Relaxed structures from a DFT study of interstitial H near the interface of pseudomorphic Al0.25Ga0.75As on GaAs(001)

They can include metastable forms and reference structures, such as a clean host or a free molecule. Learned potentials proposed many of the starting structures, and made any amorphous part.

A periodic cell (Al12As96Ga84H, net moment 1 μB), relaxed in r2SCAN:
193
Lattice="11.3359 0 0 0 11.3359 0 0 0 34.0223" pbc="T T T"
As 1.418 1.411 0.701
As 7.086 1.411 0.701
As 4.256 4.25 0.701
As 9.925 4.25 0.701
As 1.418 7.078 0.702
As 7.086 7.08 0.701
As 4.258 9.918 0.702
As 9.924 9.918 0.701
Ga 0.002 2.832 2.119
Ga 5.67 2.831 2.118
Ga 2.836 5.665 2.119
Ga 8.504 5.666 2.118
Ga 0.003 8.499 2.118
Ga 5.671 8.499 2.119
Ga 2.836 11.333 2.118
Ga 8.504 11.333 2.119
As 4.251 1.417 3.532
As 9.918 1.417 3.532
As 1.415 4.252 3.533
As 7.084 4.252 3.533
As 4.251 7.085 3.533
As 9.919 7.085 3.532
As 1.416 9.92 3.533
As 7.083 9.92 3.533
Ga 5.666 0.002 4.947
Ga 11.334 0.002 4.947
Ga 2.832 2.836 4.945
Ga 8.5 2.836 4.947
Ga 5.666 5.67 4.947
Ga 11.334 5.67 4.947
Ga 2.832 8.504 4.947
Ga 8.5 8.504 4.945
As 1.412 1.423 6.359
As 7.08 1.422 6.362
As 4.245 4.256 6.36
As 9.914 4.256 6.362
As 1.412 7.09 6.362
As 7.08 7.09 6.36
As 4.246 9.924 6.362
As 9.912 9.924 6.359
Ga 2.827 0.009 7.774
Ga 8.496 0.005 7.776
Ga 5.661 2.84 7.775
Ga 11.331 2.84 7.776
Ga 2.828 5.673 7.776
Ga 8.496 5.675 7.775
Ga 5.662 8.508 7.776
Ga 11.327 8.508 7.774
As 4.241 1.427 9.19
As 9.91 1.425 9.189
As 1.409 4.26 9.192
As 7.075 4.261 9.187
As 4.242 7.094 9.19
As 9.909 7.095 9.19
As 1.403 9.933 9.184
As 7.076 9.927 9.192
Ga 5.657 0.01 10.604
Ga 11.325 0.011 10.607
Ga 2.825 2.844 10.608
Ga 8.491 2.845 10.6
Ga 5.659 5.677 10.604
Ga 11.326 5.679 10.604
Ga 2.818 8.517 10.593
Ga 8.491 8.511 10.608
As 1.403 1.429 12.023
As 7.072 1.432 12.015
As 4.241 4.264 12.022
As 9.904 4.263 12.015
As 1.404 7.107 12.011
As 7.071 7.095 12.022
As 4.229 9.932 12.011
As 9.906 9.932 12.023
Ga 2.821 0.013 13.437
Ga 8.485 0.016 13.432
Ga 5.659 2.846 13.437
Ga 11.319 2.851 13.432
Ga 2.823 5.697 13.422
Ga 8.49 5.677 13.437
Ga 5.639 8.513 13.422
Ga 11.323 8.515 13.437
As 4.236 1.434 14.85
As 9.9 1.436 14.847
As 1.397 4.292 14.827
As 9.902 7.099 14.85
As 7.043 9.939 14.827
As 7.072 4.264 14.857
As 4.237 7.098 14.857
As 1.405 9.931 14.855
Ga 2.82 2.888 16.229
Ga 8.448 8.516 16.229
Ga 5.647 0.012 16.269
Ga 11.318 0.018 16.258
Ga 8.488 2.848 16.276
Ga 5.656 5.68 16.276
Ga 11.323 5.688 16.269
Ga 2.821 8.515 16.276
As 1.4 1.485 17.627
As 9.851 9.936 17.627
As 7.064 1.427 17.688
As 4.237 4.263 17.688
As 9.909 4.271 17.688
As 1.41 7.094 17.699
As 7.072 7.098 17.688
As 4.241 9.926 17.699
Ga 2.834 0.098 19.02
Ga 11.237 8.501 19.02
Ga 8.485 0.011 19.102
Ga 5.653 2.842 19.112
Ga 11.324 2.851 19.101
Ga 2.826 5.667 19.123
Ga 8.493 5.682 19.112
Ga 5.669 8.51 19.123
As 1.101 10.234 20.219
As 4.245 1.413 20.537
As 9.873 1.463 20.519
As 1.418 4.242 20.538
As 7.085 4.25 20.527
As 4.314 7.021 20.533
As 9.922 7.091 20.537
As 7.094 9.917 20.538
H 2.103 9.235 21.171
Al 11.256 0.079 21.957
Ga 2.838 2.829 21.966
Ga 8.483 2.853 21.954
Al 5.7 5.636 21.964
Al 0.012 5.663 21.952
Ga 8.506 8.498 21.966
Al 5.673 11.324 21.953
Ga 3.047 8.289 22.166
As 1.426 1.396 23.376
As 7.089 1.403 23.374
As 4.267 4.237 23.385
As 9.933 4.247 23.374
As 1.426 7.007 23.443
As 7.099 7.069 23.385
As 4.329 9.91 23.444
As 9.939 9.91 23.376
Ga 0.012 2.822 24.798
Ga 5.679 2.814 24.802
Ga 2.85 5.611 24.848
Ga 8.522 5.656 24.802
Ga 0.023 8.491 24.807
Ga 5.725 8.486 24.848
Ga 2.845 11.313 24.807
Ga 8.514 11.323 24.798
As 4.261 1.401 26.223
As 9.928 1.407 26.217
As 7.098 4.238 26.218
As 4.268 7.068 26.23
As 9.935 7.075 26.223
As 1.431 9.904 26.229
As 1.427 4.207 26.251
As 7.129 9.909 26.252
Ga 8.513 2.823 27.641
Al 0.013 5.653 27.637
Al 5.684 5.652 27.639
Ga 2.851 8.485 27.648
Al 0.01 11.326 27.634
Al 5.683 11.323 27.637
Ga 2.848 2.802 27.663
Ga 8.534 8.488 27.663
As 1.422 1.392 29.067
As 7.092 1.405 29.056
As 4.267 4.24 29.058
As 9.931 4.244 29.056
As 1.425 7.069 29.057
As 7.096 7.069 29.058
As 4.267 9.911 29.057
As 9.944 9.915 29.068
Ga 0.008 2.824 30.475
Ga 5.68 2.824 30.478
Ga 2.845 5.656 30.474
Ga 8.512 5.656 30.478
Ga 0.017 8.491 30.482
Ga 5.68 8.49 30.474
Ga 2.844 11.319 30.482
Ga 8.512 11.328 30.476
As 4.258 1.409 31.893
As 9.925 1.411 31.894
As 1.425 4.242 31.892
As 7.094 4.242 31.896
As 4.258 7.077 31.892
As 9.927 7.078 31.893
As 1.429 9.907 31.902
As 7.093 9.911 31.892
Ga 2.84 2.827 33.311
Ga 8.508 2.827 33.314
Al 0.007 5.661 33.304
Al 5.675 5.661 33.305
Ga 2.844 8.492 33.316
Ga 8.509 8.495 33.311
Al 0.007 11.329 33.305
Al 5.675 11.329 33.304

A periodic cell (Al12As96Ga84H, charge -1), relaxed in r2SCAN:
193
Lattice="11.3359 0 0 0 11.3359 0 0 0 34.0223" pbc="T T T"
As 1.419 1.41 0.702
As 7.087 1.41 0.702
As 4.258 4.248 0.701
As 9.926 4.249 0.702
As 1.42 7.076 0.702
As 7.087 7.078 0.701
As 4.259 9.916 0.702
As 9.926 9.916 0.702
Ga 0.003 2.83 2.118
Ga 5.671 2.83 2.118
Ga 2.838 5.664 2.119
Ga 8.506 5.664 2.118
Ga 0.004 8.498 2.119
Ga 5.672 8.498 2.119
Ga 2.838 11.332 2.119
Ga 8.505 11.332 2.118
As 4.252 1.416 3.533
As 9.919 1.417 3.533
As 1.416 4.252 3.532
As 7.085 4.251 3.533
As 4.251 7.084 3.533
As 9.919 7.084 3.533
As 1.417 9.919 3.533
As 7.084 9.92 3.532
Ga 5.667 0.001 4.949
Ga 11.334 0.001 4.948
Ga 2.833 2.836 4.946
Ga 8.501 2.835 4.95
Ga -0.001 5.669 4.949
Ga 5.667 5.669 4.949
Ga 2.833 8.502 4.95
Ga 8.5 8.503 4.946
As 1.412 1.424 6.358
As 7.08 1.42 6.363
As 4.245 4.255 6.36
As 9.915 4.255 6.363
As 1.412 7.089 6.363
As 7.08 7.09 6.36
As 4.247 9.924 6.363
As 9.911 9.923 6.358
Ga 2.828 0.01 7.776
Ga 8.496 0.004 7.781
Ga 5.66 2.839 7.778
Ga 11.332 2.84 7.781
Ga 2.829 5.672 7.78
Ga 8.496 5.675 7.778
Ga 5.664 8.507 7.78
Ga 11.325 8.508 7.776
As 4.241 1.427 9.192
As 9.912 1.424 9.19
As 1.41 4.259 9.194
As 7.075 4.261 9.185
As 4.242 7.094 9.19
As 9.909 7.095 9.192
As 1.4 9.936 9.18
As 7.077 9.926 9.194
Ga 5.657 0.01 10.611
Ga 11.325 0.01 10.616
Ga 2.825 2.843 10.618
Ga 8.492 2.844 10.601
Ga 5.66 5.676 10.61
Ga 11.326 5.679 10.611
Ga 2.814 8.521 10.59
Ga 8.493 8.511 10.618
As 1.404 1.427 12.029
As 7.076 1.432 12.013
As 4.243 4.264 12.024
As 9.903 4.26 12.013
As 1.403 7.115 12.006
As 7.071 7.093 12.024
As 4.22 9.933 12.006
As 9.908 9.932 12.029
Ga 8.486 0.02 13.442
Ga 5.663 2.843 13.444
Ga 11.316 2.849 13.442
Ga 2.824 5.708 13.421
Ga 8.493 5.673 13.444
Ga 5.628 8.512 13.421
Ga 2.82 0.009 13.453
Ga 11.326 8.515 13.453
As 1.392 4.311 14.811
As 7.024 9.944 14.811
As 4.238 1.439 14.851
As 9.906 1.429 14.857
As 7.075 4.261 14.861
As 4.239 7.097 14.862
As 9.896 7.098 14.851
As 1.405 9.931 14.871
Ga 2.809 2.906 16.215
Ga 8.43 8.527 16.214
Ga 5.646 0.013 16.281
Ga 11.319 0.016 16.302
Ga 8.492 2.844 16.288
Ga 5.659 5.676 16.29
Ga 11.323 5.69 16.281
Ga 2.824 8.512 16.296
As 1.438 1.495 17.616
As 9.841 9.898 17.616
As 7.075 1.417 17.698
As 4.242 4.255 17.688
As 9.919 4.261 17.698
As 1.421 7.078 17.711
As 7.081 7.094 17.688
As 4.257 9.915 17.711
Ga 8.52 0.002 19.108
Ga 2.839 0.066 19.052
Ga 5.655 2.834 19.116
Ga 11.334 2.815 19.108
Ga 2.846 5.661 19.137
Ga 8.502 5.68 19.116
Ga 5.675 8.489 19.137
Ga 11.27 8.496 19.053
As 0.804 10.532 19.921
As 4.261 1.401 20.548
As 1.421 4.233 20.54
As 7.062 4.273 20.526
As 9.935 7.075 20.548
As 7.103 9.915 20.54
As 9.858 1.477 20.553
As 4.293 7.043 20.559
H 2.045 9.295 21.192
Al 11.283 0.052 21.948
Ga 8.46 2.877 21.944
Ga 2.841 2.816 21.963
Al 0.023 5.656 21.969
Al 5.682 5.653 21.965
Ga 8.519 8.494 21.963
Al 5.68 11.313 21.969
Ga 2.942 8.396 22.072
As 1.434 1.382 23.382
As 7.095 1.406 23.381
As 4.269 4.23 23.388
As 9.931 4.242 23.381
As 1.452 7.01 23.435
As 7.106 7.067 23.388
As 4.327 9.885 23.436
As 9.953 9.902 23.383
Ga 0.018 2.814 24.791
Ga 5.681 2.808 24.801
Ga 2.849 5.612 24.838
Ga 8.528 5.655 24.801
Ga 0.035 8.469 24.796
Ga 5.724 8.486 24.838
Ga 2.867 11.302 24.797
Ga 8.522 11.318 24.791
As 4.263 1.397 26.23
As 9.935 1.401 26.219
As 7.101 4.235 26.22
As 4.274 7.062 26.23
As 9.939 7.073 26.23
As 1.437 9.899 26.224
As 1.429 4.206 26.25
As 7.13 9.907 26.25
Ga 8.517 2.819 27.634
Al 0.017 5.648 27.634
Al 5.687 5.649 27.636
Ga 2.854 8.482 27.638
Al 0.017 11.319 27.628
Al 5.687 11.319 27.634
Ga 2.848 2.799 27.655
Ga 8.537 8.488 27.655
As 1.424 1.388 29.069
As 7.096 1.402 29.058
As 4.268 4.237 29.059
As 9.934 4.239 29.058
As 1.429 7.067 29.058
As 7.099 7.068 29.059
As 4.269 9.907 29.058
As 9.948 9.912 29.069
Ga 0.011 2.82 30.472
Ga 5.682 2.821 30.473
Ga 2.848 5.654 30.471
Ga 8.515 5.654 30.473
Ga 0.02 8.488 30.477
Ga 5.682 8.488 30.471
Ga 2.848 11.316 30.477
Ga 8.516 11.325 30.472
As 4.26 1.407 31.894
As 9.927 1.409 31.897
As 1.427 4.24 31.893
As 7.095 4.24 31.896
As 4.261 7.075 31.893
As 9.929 7.075 31.894
As 1.43 9.905 31.902
As 7.095 9.909 31.893
Ga 2.842 2.825 33.309
Ga 8.51 2.826 33.311
Al 0.009 5.659 33.303
Al 5.676 5.659 33.303
Ga 2.845 8.49 33.313
Ga 8.511 8.493 33.309
Al 0.009 11.327 33.304
Al 5.677 11.327 33.303

A periodic cell (Al12As96Ga84H, net moment 1 μB), relaxed in r2SCAN:
193
Lattice="11.3359 0 0 0 11.3359 0 0 0 34.0223" pbc="T T T"
As 1.415 1.419 0.7
As 7.083 1.418 0.701
As 4.253 4.257 0.701
As 9.922 4.258 0.698
As 1.415 7.087 0.703
As 7.083 7.087 0.7
As 4.254 9.925 0.699
As 9.921 9.925 0.701
Ga 2.832 0.002 2.118
Ga 8.5 0.002 2.119
Ga 5.666 2.835 2.119
Ga 11.334 2.836 2.117
Ga 2.833 5.669 2.119
Ga 8.501 5.67 2.117
Ga 5.666 8.504 2.118
Ga 11.334 8.504 2.119
As 4.249 1.417 3.535
As 9.917 1.418 3.534
As 1.414 4.252 3.535
As 7.083 4.253 3.534
As 4.249 7.086 3.535
As 9.917 7.085 3.535
As 1.414 9.921 3.535
As 7.082 9.92 3.535
Ga 11.331 -0.001 4.95
Ga 2.829 2.833 4.95
Ga 8.498 2.833 4.95
Ga 5.664 5.667 4.95
Ga 11.331 5.667 4.952
Ga 2.829 8.501 4.95
Ga 8.497 8.501 4.95
Ga 5.663 11.335 4.952
As 1.412 1.415 6.366
As 7.08 1.416 6.366
As 4.246 4.249 6.366
As 9.914 4.249 6.367
As 1.412 7.083 6.366
As 7.079 7.083 6.366
As 4.245 9.917 6.367
As 9.914 9.918 6.366
Ga 5.661 2.83 7.784
Ga 11.329 2.829 7.784
Ga 2.827 5.664 7.784
Ga 8.494 5.664 7.784
Ga 5.66 8.497 7.784
Ga 11.328 8.498 7.784
Ga 2.826 11.332 7.784
Ga 8.495 11.332 7.784
As 4.243 1.413 9.197
As 9.912 1.412 9.199
As 1.41 4.245 9.197
As 7.077 4.247 9.199
As 4.243 7.08 9.199
As 9.91 7.082 9.197
As 1.409 9.914 9.199
As 7.077 9.914 9.197
Ga 2.825 2.827 10.619
Ga 8.493 2.829 10.619
Ga 5.657 5.661 10.62
Ga 11.325 5.66 10.614
Ga 2.824 8.495 10.619
Ga 8.491 8.496 10.619
Ga 5.657 11.329 10.617
Ga 11.325 11.328 10.62
As 1.407 1.409 12.031
As 7.074 1.41 12.028
As 4.24 4.242 12.033
As 9.911 4.246 12.03
As 1.403 7.075 12.027
As 7.074 7.079 12.031
As 4.241 9.912 12.03
As 9.907 9.912 12.033
Ga 5.658 2.823 13.456
Ga 11.326 2.826 13.454
Ga 2.816 5.657 13.453
Ga 8.491 5.661 13.454
Ga 5.655 8.493 13.456
Ga 11.322 8.487 13.453
Ga 2.822 11.326 13.456
Ga 8.487 11.329 13.456
As 4.239 1.407 14.866
As 9.905 1.412 14.862
As 1.406 4.237 14.869
As 7.077 4.241 14.862
As 4.231 7.075 14.858
As 9.902 7.077 14.869
As 1.404 9.903 14.858
As 7.072 9.91 14.866
Ga 2.833 2.829 16.303
Ga 8.493 2.829 16.297
Ga 5.641 5.649 16.278
Ga 11.321 5.657 16.29
Ga 2.811 8.482 16.294
Ga 8.494 8.505 16.303
Ga 5.652 11.323 16.295
Ga 11.313 11.313 16.278
As 1.405 1.384 17.676
As 7.071 1.407 17.699
As 9.908 4.243 17.712
As 4.236 4.258 17.709
As 1.395 7.066 17.699
As 7.049 7.077 17.676
As 4.232 9.903 17.701
As 9.923 9.908 17.709
Ga 5.652 2.829 19.123
Ga 11.321 2.777 19.113
Ga 8.441 5.657 19.113
Ga 5.647 8.483 19.134
Ga 2.812 11.319 19.134
Ga 8.493 11.323 19.123
Ga 2.774 5.66 19.181
Ga 11.324 8.445 19.181
As 4.253 1.394 20.534
As 9.892 1.408 20.547
As 1.44 4.115 20.516
As 7.072 4.227 20.547
As 9.78 7.111 20.516
As 7.058 9.925 20.534
H 1.254 6.926 20.635
As 4.237 7.076 20.553
As 1.405 9.909 20.553
Al 0.302 5.974 21.641
Al 5.683 0.018 21.969
Ga 2.84 2.778 21.982
Ga 8.567 2.903 22.005
Al 5.662 5.663 21.96
Ga 2.811 8.482 21.995
Ga 8.443 8.512 21.982
Al 11.327 11.334 21.96
As 10.069 4.405 23.233
As 1.4 1.401 23.397
As 7.111 1.447 23.366
As 4.241 4.248 23.377
As 7.065 7.071 23.397
As 4.265 9.937 23.375
As 9.913 9.912 23.377
As 1.44 7.112 23.482
Ga 11.306 2.903 24.737
Ga 8.568 5.642 24.737
Ga 2.842 0.001 24.806
Ga 8.509 0.015 24.796
Ga 5.68 2.845 24.796
Ga 2.848 5.665 24.841
Ga 5.665 8.514 24.806
Ga 11.329 8.519 24.841
As 4.257 1.429 26.216
As 9.932 1.451 26.191
As 1.414 4.242 26.222
As 7.115 4.268 26.191
As 4.267 7.095 26.238
As 9.906 7.085 26.222
As 1.424 9.938 26.238
As 7.094 9.929 26.216
Al 0.003 0.033 27.625
Al 5.673 0.008 27.628
Ga 2.837 2.838 27.641
Ga 8.507 2.842 27.625
Al 0.003 5.675 27.627
Al 5.698 5.674 27.625
Ga 2.836 8.507 27.648
Ga 8.502 8.508 27.641
As 7.088 1.424 29.046
As 4.267 4.264 29.042
As 9.924 4.26 29.049
As 9.928 9.938 29.042
As 1.419 1.425 29.06
As 1.414 7.086 29.055
As 7.09 7.09 29.06
As 4.259 9.931 29.053
Ga 2.837 0.005 30.473
Ga 8.505 0.008 30.466
Ga 0.002 2.845 30.472
Ga 5.672 2.841 30.466
Ga 2.842 5.673 30.465
Ga 8.509 5.673 30.472
Ga 0.001 8.514 30.465
Ga 5.67 8.509 30.473
As 4.254 1.425 31.889
As 9.92 1.424 31.89
As 1.423 4.259 31.889
As 7.088 4.256 31.89
As 4.252 7.091 31.891
As 9.923 7.095 31.889
As 1.419 9.923 31.891
As 7.09 9.926 31.889
Al 0 0.004 33.301
Al 5.669 0.005 33.301
Ga 2.835 2.838 33.308
Ga 8.502 2.838 33.309
Al 0.003 5.675 33.301
Al 5.669 5.672 33.301
Ga 2.834 8.505 33.309
Ga 8.503 8.507 33.308

A periodic cell (Al12As96Ga84H, charge -1), relaxed in r2SCAN:
193
Lattice="11.3359 0 0 0 11.3359 0 0 0 34.0223" pbc="T T T"
As 1.422 1.423 0.694
As 7.089 1.423 0.695
As 4.26 4.262 0.695
As 9.929 4.263 0.692
As 1.422 7.091 0.697
As 7.089 7.091 0.694
As 4.26 9.93 0.693
As 9.928 9.93 0.695
Ga 2.839 0.007 2.112
Ga 8.507 0.007 2.113
Ga 0.005 2.841 2.111
Ga 5.673 2.841 2.113
Ga 2.839 5.674 2.113
Ga 8.508 5.675 2.111
Ga 0.004 8.509 2.113
Ga 5.673 8.509 2.112
As 4.256 1.422 3.53
As 9.924 1.423 3.529
As 1.421 4.257 3.53
As 7.089 4.258 3.529
As 4.256 7.091 3.53
As 9.923 7.09 3.53
As 1.421 9.926 3.53
As 7.088 9.925 3.53
Ga 0.002 0.005 4.947
Ga 5.67 0.004 4.948
Ga 2.836 2.838 4.947
Ga 8.505 2.838 4.947
Ga 0.002 5.672 4.948
Ga 5.671 5.672 4.947
Ga 2.836 8.506 4.947
Ga 8.504 8.506 4.947
As 1.419 1.42 6.363
As 7.087 1.421 6.363
As 4.253 4.255 6.362
As 9.921 4.254 6.364
As 1.419 7.089 6.363
As 7.086 7.089 6.363
As 4.252 9.922 6.364
As 9.921 9.923 6.362
Ga 2.833 0.001 7.783
Ga 8.502 0.002 7.782
Ga 0 2.835 7.782
Ga 5.668 2.836 7.782
Ga 2.834 5.669 7.782
Ga 8.501 5.67 7.782
Ga -0.001 8.504 7.782
Ga 5.667 8.503 7.783
As 4.25 1.418 9.196
As 9.918 1.418 9.197
As 1.417 4.251 9.195
As 7.084 4.253 9.197
As 4.25 7.085 9.197
As 9.917 7.087 9.195
As 1.416 9.92 9.197
As 7.084 9.92 9.196
Ga 2.832 2.833 10.618
Ga 8.5 2.834 10.618
Ga 5.665 5.667 10.619
Ga 11.333 5.667 10.613
Ga 2.831 8.501 10.618
Ga 8.498 8.502 10.618
Ga 5.665 11.335 10.616
Ga 11.333 11.335 10.619
As 1.414 1.415 12.031
As 7.081 1.415 12.027
As 4.248 4.248 12.032
As 9.918 4.252 12.028
As 1.411 7.081 12.026
As 7.081 7.084 12.031
As 4.248 9.918 12.029
As 9.914 9.918 12.032
Ga 8.495 -0.001 13.454
Ga 5.665 2.829 13.454
Ga 11.333 2.833 13.452
Ga 2.823 5.663 13.451
Ga 8.499 5.667 13.452
Ga 5.661 8.499 13.454
Ga 11.329 8.493 13.451
Ga 2.829 11.331 13.454
As 4.246 1.413 14.865
As 9.913 1.419 14.86
As 1.413 4.244 14.868
As 7.085 4.247 14.86
As 4.238 7.081 14.858
As 9.91 7.083 14.868
As 1.411 9.908 14.858
As 7.079 9.916 14.865
Ga 2.841 2.835 16.298
Ga 8.5 2.834 16.292
Ga 5.651 5.655 16.273
Ga 11.329 5.663 16.287
Ga 2.816 8.486 16.293
Ga 8.501 8.511 16.298
Ga 5.659 11.329 16.29
Ga 11.321 11.321 16.272
As 1.413 1.391 17.675
As 7.078 1.412 17.697
As 9.914 4.248 17.71
As 4.246 4.264 17.705
As 1.4 7.071 17.702
As 7.058 7.083 17.675
As 4.239 9.909 17.7
As 9.929 9.917 17.705
Ga 5.66 2.835 19.112
Ga 11.329 2.785 19.105
Ga 8.451 5.663 19.105
Ga 5.655 8.49 19.125
Ga 2.82 11.325 19.125
Ga 8.5 11.33 19.112
Ga 2.787 5.661 19.167
Ga 11.326 8.458 19.166
As 4.261 1.4 20.531
As 9.9 1.414 20.544
As 1.446 4.126 20.512
As 7.08 4.234 20.544
As 4.246 7.08 20.548
As 9.793 7.116 20.511
As 1.41 9.916 20.547
As 7.066 9.931 20.531
H 1.27 6.939 20.642
Al 0.31 5.98 21.631
Al 11.335 0.004 21.948
Al 5.67 5.668 21.948
Al 5.688 0.022 21.957
Ga 2.847 2.785 21.968
Ga 8.573 2.907 21.991
Ga 2.811 8.481 21.977
Ga 8.451 8.517 21.968
As 10.074 4.407 23.232
As 1.407 1.406 23.39
As 7.116 1.45 23.36
As 4.248 4.254 23.371
As 7.073 7.076 23.39
As 4.269 9.939 23.366
As 9.921 9.918 23.371
As 1.446 7.116 23.48
Ga 11.313 2.906 24.723
Ga 8.572 5.647 24.723
Ga 2.85 0.005 24.79
Ga 8.516 0.02 24.781
Ga 5.686 2.849 24.782
Ga 2.855 5.67 24.829
Ga 0 8.525 24.829
Ga 5.671 8.52 24.79
As 4.264 1.433 26.209
As 9.939 1.454 26.185
As 1.42 4.247 26.216
As 7.12 4.273 26.185
As 4.275 7.1 26.231
As 9.913 7.089 26.215
As 1.431 9.945 26.231
As 7.099 9.934 26.209
Al 0.01 0.038 27.613
Al 5.679 0.013 27.615
Ga 2.843 2.842 27.626
Ga 8.513 2.846 27.61
Al 0.01 5.679 27.614
Al 5.704 5.68 27.613
Ga 2.842 8.512 27.634
Ga 8.509 8.513 27.626
As 7.094 1.428 29.039
As 4.273 4.268 29.034
As 9.931 4.264 29.041
As 1.421 7.091 29.047
As 4.266 9.936 29.046
As 9.934 9.943 29.034
As 1.425 1.43 29.053
As 7.096 7.095 29.053
Ga 2.843 0.01 30.461
Ga 8.512 0.012 30.454
Ga 5.679 2.846 30.454
Ga 0.008 2.85 30.461
Ga 2.849 5.678 30.453
Ga 8.516 5.678 30.461
Ga 0.008 8.518 30.453
Ga 5.676 8.513 30.461
As 4.261 1.43 31.882
As 9.927 1.428 31.883
As 1.429 4.264 31.883
As 7.095 4.261 31.883
As 4.258 7.095 31.884
As 9.93 7.099 31.883
As 1.426 9.928 31.884
As 7.096 9.931 31.882
Al 0.007 0.009 33.293
Al 5.676 0.01 33.292
Ga 2.842 2.843 33.299
Ga 8.509 2.843 33.299
Al 0.01 5.68 33.292
Al 5.676 5.676 33.293
Ga 2.84 8.51 33.3
Ga 8.509 8.512 33.299
